Calculated properties

rev-vdW-DF2//r²SCAN+rVV10 gives the etch step F2(g) → F (on a further Ge and a further Ge) + F (on the site's neighbour Ge), with the surface's Ge-Ge parted (the first reaction of F2 near the Ge-Ge back bond of (*Ge)2(*GeF)GeF) on F-terminated Ge(100)-(2×1) (one F per dimer atom) (periodic slab with a lateral area of 1.28 nm²) (remark: r2SCAN+rVV10 missed its lab check on barriers; another bond may react more easily) an activation energy from the adsorbed state of 0.01 eV, an energy of the transition state with respect to the infinitely separated reactants of -0.18 eV, a back-reaction barrier of 4.50 eV and an overall energy barrier (largest rise from any state to a later one) of 0.01 eV.
RPBE//r²SCAN+rVV10 gives the reaction O-Mo(NtBu)2(NMe2)* + H2O → O-Mo(NtBu)(NHtBu)(NMe2)(OH)* (addition across a double bond; following O-H* + Mo(NtBu)2(NMe2)2 → O-Mo(NtBu)2(NMe2)* + HNMe2; the grafted Mo is bonded to one O of the surface) on alpha-cristobalite SiO2 (101) surface, single silanol coverage 4.9 /nm² (1.63 nm² slab cell) (remark: not checked against measurements) an activation energy from the adsorbed state of 0.82 eV and an ETS − E(separated reactants) of 0.58 eV.
HSE06-D3(BJ)//r²SCAN+rVV10 predicts that the reaction H2O(g) + H* → OH* + H2(g) (exchange with a surface group; the molecule's H atom bonds to the surface group's H atom, and the rest of the molecule stays on the surface) at a surface Al atom on AlN(0001) with adsorbed H (θ(H) = 3/4, in-plane cell area 1.00 nm²) (remark: not checked against measurements; a higher saddle may lie on the way; the saddle covers only a later part of the step; the saddle may be that of another motion) has an activation energy from the adsorbed state of 0.53 eV and an ETS − E(separated reactants) of -1.59 eV.
r²SCAN+rVV10 gives the reaction O-H* + Si2Cl6 → O-Si(SiCl3)Cl2* + HCl (first ligand exchange; SiCl3 = trichlorosilyl) on hydroxylated rutile SnO2(110) (4.7 terminal OH nm⁻², 4.7 bridging OH nm⁻²) (1.29 nm² slab cell) (remark: this method missed its lab check on barriers; a barrierless path may exist; sensitive to the slab's thickness) an activation energy from the adsorbed state of 0.39 eV, an ETS − E(separated reactants) of -0.13 eV, a reverse activation energy from the adsorbed products of 0.60 eV and an overall barrier height, largest energy difference between any state and a later, higher one, counting desorption of 0.39 eV.
r²SCAN+rVV10 gives the etch step Br2(g) → Br (on 1 O) + Br (on 1 W) (Br2 breaking its Br-Br bond) on uncovered monoclinic WO3 (001) (lateral cell area of 1.08 nm²) (remark: not checked against measurements) an activation energy from the adsorbed state of 1.57 eV, an ETS − E_separated reactants of 0.97 eV, a transition-state energy relative to the final state, ETS − EFS of 0.36 eV and an overall barrier (largest rise from any state to a later one) of 1.57 eV.
RPBE//r²SCAN+rVV10 gives the etch step *GaF + HF(g) → *GaF-F + H (on 1 Sb), where F is shared with Ga (HF splitting its H-F bond; once the site has reacted with 1 HF) on uncovered GaSb (110) crystal face (periodic slab with a lateral area of 1.58 nm²) (remark: not checked against measurements) an activation energy from the adsorbed state of 0.75 eV, an energy of the transition state with respect to the infinitely separated reactants of 0.40 eV and a back-reaction barrier of 0.33 eV.
HSE06-D3(BJ)//r²SCAN+rVV10 gives the reaction O-H* + [Cu(iPr-amd)]2 → O-Cu2(iPr-amd)* + HiPr-amd (first ligand exchange; iPr-amd = N,N'-diisopropylacetamidinato) on hydroxylated α-Al2O3 substrate, (0001) face, bridging OH site density 15.3 nm⁻² (1.37 nm² slab cell) (remark: r2SCAN+rVV10 missed its lab check on barriers) an activation energy from the adsorbed state of 1.61 eV, an ETS − E(separated reactants) of -0.32 eV, a reverse activation energy from the adsorbed products of 0.42 eV and an overall barrier height, largest energy difference between any state and a later, higher one, counting desorption of 1.72 eV.
RPBE//r²SCAN+rVV10 predicts that the etch step CH3F(g) → CH3 (on 1 Au) + F (on 2 Au) (CH3F breaking its C-F bond) on bare gold (111) facet (lateral cell area of 1.16 nm²) (remark: not checked against measurements; a structure isn't fully relaxed) has an activation energy from the adsorbed state of 2.44 eV, an ETS − E_separated reactants of 2.59 eV, a transition-state energy relative to the final state, ETS − EFS of 1.17 eV and an overall barrier (largest rise from any state to a later one) of 2.59 eV.
ωB97M-V//r²SCAN+rVV10 predicts that the reaction In(CH3)3(g) + H* → In(CH3)2* + CH4(g) (exchange with a surface group; the molecule's C atom bonds to the surface group's H atom, and the rest of the molecule stays on the surface) at a surface N atom on InN(000-1) with adsorbed H (θ(H) = 3/4, in-plane cell area 1.30 nm²) (remark: not checked against measurements) has an activation energy from the adsorbed state of 1.75 eV, an ETS − E(separated reactants) of -0.19 eV and a reverse activation energy from the adsorbed products of 0.69 eV.
RPBE//r²SCAN+rVV10 predicts that the etch step (*Si)2(*SiBr)SiBr + NH3(g) → (*Si)2(*SiBr)Si(NH2) + HBr(g) (NH3 replacing Br) on Si(100)-(2×1), with one Br on each dimer atom (1.18 nm² cell) (remark: r2SCAN+rVV10 missed its lab check on barriers) has an activation energy from the adsorbed state of 0.85 eV, an energy of the transition state with respect to the infinitely separated reactants of 0.92 eV, a reverse activation energy relative to the adsorbed products of 0.47 eV and an overall activation barrier including desorption (largest uphill energy difference from any state to a later one) of 0.92 eV.
rev-vdW-DF2//r²SCAN+rVV10 gives the reaction Si-H* + AlCl3 → Si-AlCl2* + HCl (ligand exchange on a hydrogen-ended surface) on H-terminated Si0.5Ge0.5(100)-(2×1) with one H per dimer atom (1.22 nm² slab cell) (remark: not checked against measurements; one random arrangement of the alloy) an activation energy from the adsorbed state of 1.37 eV, an ETS − E(separated reactants) of 0.67 eV, a reverse activation energy from the adsorbed products of 0.31 eV and an overall barrier height, largest energy difference between any state and a later, higher one, counting desorption of 1.54 eV.
r²SCAN+rVV10 predicts that the etch step (*N)3SiF + FNO(g) → (*N)2SiF2 + *N(NO) (FNO breaking the Si-N back bond) on amorphous Si3N4 with 4.3 × 10¹⁴ F/cm² and 4.3 × 10¹⁴ NH/cm² (Si site, starting coordination 1 F (1.58 Å) + 3 N (1.73, 1.77, 1.80 Å), rupture of the 1.77 Å bond, lateral cell area 1.16 nm²) (remark: this method missed its lab check on barriers; a lower path may exist; its edge-sharing tetrahedra may be unusually reactive; one patch of a glass that a learned potential made; one site of one small amorphous model; the saddle may be that of another motion; the surface is metastable, as it has a lower form) has an activation energy from the adsorbed state of 0.53 eV, an energy of the transition state with respect to the infinitely separated reactants of 0.05 eV and a back-reaction barrier of 1.34 eV.
rev-vdW-DF2//r²SCAN+rVV10 gives the reaction CH3* + H* → CH4(g) (recombinative desorption) at two bonded surface atoms (Ga-CH3 and As-H) on otherwise clean GaAs(110), strained by −3.0% in its plane (1.27 nm² cell) (remark: r2SCAN+rVV10 missed its lab check on barriers; a higher saddle may lie on the way) an E_act of 1.40 eV and a reverse activation energy from the adsorbed products of 1.90 eV.
r²SCAN+rVV10 predicts that the reaction NMe2* + H* → HNMe2 (ligand's removal by adsorbed hydrogen; following HNMe2 → NMe2* + H*) on bare W(110) (1.13 nm² cell) (remark: not checked against measurements) has an E_act of 1.74 eV, a reverse activation energy from the adsorbed products of 0.85 eV and an overall barrier height, largest energy difference between any state and a later, higher one, counting desorption of 2.45 eV.
RPBE//r²SCAN+rVV10 predicts that the reaction MgCp2 → Mg(C5H5)* + C5H5* (dissociative adsorption) on clean (-111) face of m-HfO2 (periodic cell with a 1.31 nm² cross section) (remark: r2SCAN+rVV10 missed its lab check on barriers; a lower path may exist) has an activation energy from the adsorbed state of 0.47 eV, a barrier height measured from the separated reactants of 0.81 eV, an energy barrier in the reverse direction of 0.74 eV and an overall energy barrier (largest rise from any state to a subsequent one) of 0.81 eV.
HSE06-D3(BJ)//r²SCAN+rVV10 gives the reaction Ga(CH3)3(g) → Ga(CH3)2* + CH3* (dissociative adsorption; Ga(CH3)2 goes to the N atom and CH3 to the Ga atom) at two top atoms that face each other across a trough (bare Ga and bare N) on unpassivated clean GaN(10-10) surface (1.32 nm² slab cell) (remark: r2SCAN+rVV10 missed its lab check on barriers) an activation energy from the adsorbed state of 0.02 eV, an ETS − E(separated reactants) of -1.77 eV and a reverse barrier height Eb,rev of 0.35 eV.
r²SCAN+rVV10 gives the reaction La-O + H2O → La-OH + H-O of one molecule with one La-O bond in non-crystalline La2O3 (at one 2.45 Å bond chosen for a low-lying TS, where the attacked La has 6 O neighbors and the leaving O has 4 La, at 91°, 102° and 152° to the bond) (remark: barely checked against measurements; a learned potential made the glass; other bonds change too; probably about 0.2 eV too low, to judge by coupled cluster on molecules; the search is unsure in glasses with a metal; next to no barrier is left with zero-point energy; the attacked bond doesn't fully break) a transition-state energy above the molecule's lowest state beside the bond of 0.04 eV.
r²SCAN+rVV10 predicts that the reaction Si-H + HBr → Si-Br + H2 of one molecule with one Si-H bond in a-Si:H supercell of composition H12Si108 (hydrogen atomic fraction 10%) (scissile Si–H bond of 1.49 Å, picked for low TS energy, attacked Si bound to H at 1.49 Å and Si at 2.37, 2.42, 2.48 Å, leaving H bound to 1 Si) (remark: barely checked against measurements; a learned potential made the glass; other bonds change too; probably about 0.2 eV too low, to judge by coupled cluster on molecules; the highest of 3 saddles; a higher saddle may lie on the way; the gap nearly closes, so one determinant may be unreliable) has a transition-state energy above the molecule's lowest state beside the bond of 0.43 eV.
PBE0-D3(BJ) on r²SCAN+rVV10 geometries predicts that the reaction Si-O + NH3 → Si-NH2 + H-O of one molecule with one Si-O bond in amorphous Hf2Si2O5N2 (at the bond with the lowest transition state found) (remark: barely checked against measurements; a learned potential made the glass; probably about 0.2 eV too low, to judge by coupled cluster on molecules; the search is unsure in glasses with a metal; includes the molecule's move from another atom, where it may react more easily) has a transition-state energy above the molecule's lowest state beside the bond of 1.88 eV.
PBE0-D3(BJ) on r²SCAN+rVV10 geometries predicts that the reaction Ga-O + NH3 → Ga-NH2 + H-O of one molecule with one Ga-O bond in non-crystalline InGaZnO4 (scission of one typical 1.84 Å bond, first shell of attacked Ga: 4 O, of departing O: 2 Ga + 1 Zn, O-centered angles involving this bond 118° and 122°) (remark: barely checked against measurements; a learned potential made the glass; other bonds change too; probably about 0.2 eV too low, to judge by coupled cluster on molecules; the search is unsure in glasses with a metal; includes the molecule's move from another atom, where it may react more easily; the attacked bond doesn't fully break) has a transition-state energy above the molecule's lowest state beside the bond of 1.94 eV.
RPBE//r²SCAN+rVV10 gives the reaction H* + H* → H2(g) (recombinative desorption) at two bonded surface atoms (Ga-H and N-H) on otherwise clean GaN(10-10) containing one Si in the nearest equivalent top site not bonded to the site (1.32 nm² slab cell) (remark: r2SCAN+rVV10 missed its lab check on barriers) an E_act of 2.40 eV and a reverse activation energy from the adsorbed products of 0.79 eV.
ωB97M-V//r²SCAN+rVV10 predicts that the reaction AsH3(g) + Cl* → AsH2* + HCl(g) (exchange with a surface group; the molecule's H atom bonds to the surface group's Cl atom, and the rest of the molecule stays on the surface) at a surface In atom on InAs (110) surface, otherwise clean (co-adsorbed H on an adjacent As, slab supercell with 1.57 nm² surface area per side) (remark: not checked against measurements; no saddle was found) has an activation energy from the adsorbed state of 1.45 eV.
rev-vdW-DF2//r²SCAN+rVV10 gives the ligand transfer F* + Sn(acac)2 → acac* + SnF(acac), which hands acac to a top Ca atom (originally bonded to 7 F) on CaF2(111) (1.52 nm² cell) (remark: r2SCAN+rVV10 missed its lab check on barriers; a higher saddle may lie on the way; a lower path may exist) an activation energy from the adsorbed state of 0.73 eV, an ETS − E_separated reactants of -0.10 eV, a reverse activation energy from the adsorbed products of 0.74 eV and a maximum energy climb along the path through desorption, from any state to a later one of 1.15 eV.
RPBE//r²SCAN+rVV10 predicts that the etch step *ReO3 + *Cl → ReO3Cl(g) (the Re is an adatom, and takes Cl from the terrace) on Re(0001) with 1.0 Cl per nm² on its terrace (1.05 nm² cell) (remark: not checked against measurements; a higher saddle may lie on the way; a lower path may exist; the products lie above the transition state; the saddle covers only part of the step) has an E_act of 0.52 eV and a maximum energy climb along the path through desorption, from any state to a later one of 2.18 eV.
ωB97M-V//r²SCAN+rVV10 gives the ligand transfer Cl* + HI → I* + HCl, which hands I to a top Cu atom (originally bonded to 3 Cl) on CuCl (110) (lateral cell area of 1.60 nm²) (remark: r2SCAN+rVV10 missed its lab check on barriers; a lower path may exist; the whole slab distorted, so it may not be the real surface) an activation energy from the adsorbed state of 0.45 eV, an ETS − E_separated reactants of 0.10 eV and a reverse activation energy from the adsorbed products of 0.03 eV.
HSE06-D3(BJ)//r²SCAN+rVV10 predicts that the etch step PF3(g) → F (on 1 Ti) + PF2 (on 1 O and 1 Ti) (PF3 breaking its P-F bond) on TiO2 termination of the clean tetragonal SrTiO3(001) surface (lateral cell area of 1.21 nm²) (remark: not checked against measurements) has an activation energy from the adsorbed state of 0.00 eV, an ETS − E_separated reactants of -0.64 eV, a transition-state energy relative to the final state, ETS − EFS of 1.62 eV and an overall barrier (largest rise from any state to a later one) of 0.00 eV.
RPBE//r²SCAN+rVV10 predicts that the reaction Te(C2H5)2(g) → TeC2H5* + C2H5* (dissociative adsorption; TeC2H5 goes to the Ga atom and C2H5 to the P atom) at two bonded surface atoms (bare Ga and bare P) on pristine (110) facet of GaP (periodic cell with a 1.25 nm² cross section) (remark: r2SCAN+rVV10 missed its lab check on barriers) has an activation energy from the adsorbed state of 1.74 eV, a barrier height measured from the separated reactants of 1.37 eV and an energy barrier in the reverse direction of 1.94 eV.
rev-vdW-DF2//r²SCAN+rVV10 predicts that the reaction C2H5* + H* → C2H6(g) (recombinative desorption) at two bonded surface atoms (In-C2H5 and P-H) on InP (110) surface, otherwise clean (1.47 nm² slab cell) (remark: r2SCAN+rVV10 missed its lab check on barriers; a higher saddle may lie on the way) has an E_act of 1.64 eV and a reverse activation energy from the adsorbed products of 2.05 eV.
HSE06-D3(BJ)//r²SCAN+rVV10 predicts that the reaction In (adatom) + Ge (top layer) → In (top layer) + Ge (adatom) (an adatom's exchange into the top layer) on clean Ge(001) 2×1 (2.56 nm² slab cell) (remark: not checked against measurements; its electronic state is in doubt; may be too high, as neighbouring dimers tilt alike at a saddle) has an E_act of 1.42 eV and a reverse barrier height Eb,rev of 0.98 eV.
r²SCAN+rVV10 gives the reaction Ca-O + H2 → Ca-H + H-O of one molecule with one Ca-O bond in non-crystalline CaMgSi2O6 (at one 2.45 Å bond picked for a low product, with the attacked Ca bonded to 5 O, and the leaving O to 1 Si, 1 Mg and 1 Ca at angles of 98° and 137° to the bond) (remark: barely checked against measurements; a learned potential made the glass; other bonds change too; probably about 0.2 eV too low, to judge by coupled cluster on molecules; the search is unsure in glasses with a metal; includes the molecule's move from another atom, where it may react more easily) a transition-state energy above the molecule's lowest state beside the bond of 0.96 eV.
r²SCAN+rVV10 gives the etch step CH3F(g) → CH3 (near the surface, with no covalent bond to it) + F (on 2 Mo) (CH3F breaking its C-F bond) on single-layer MoS2 with 1 of every 16 top-layer S atoms removed (periodic slab with a lateral area of 1.40 nm²) (remark: not checked against measurements) an activation energy from the adsorbed state of 0.96 eV, an energy of the transition state with respect to the infinitely separated reactants of 0.71 eV, a back-reaction barrier of 0.57 eV and an overall energy barrier (largest rise from any state to a later one) of 0.96 eV.
RPBE//r²SCAN+rVV10 gives the reaction Si2H6(g) → SiH3* + SiH3* (dissociative adsorption) at the two atoms of one dimer (bare Ge and bare Ge) on otherwise H-terminated Ge0.875Sn0.125(001)-(2×1), coherently strained to Ge (−1.9% strain) (2.56 nm² slab cell) (remark: r2SCAN+rVV10 missed its lab check on barriers; one random arrangement of the alloy) an activation energy from the adsorbed state of 0.67 eV, an ETS − E(separated reactants) of 0.89 eV, a reverse barrier height Eb,rev of 1.94 eV and an overall energy barrier (largest rise from any state to a later one) of 0.89 eV.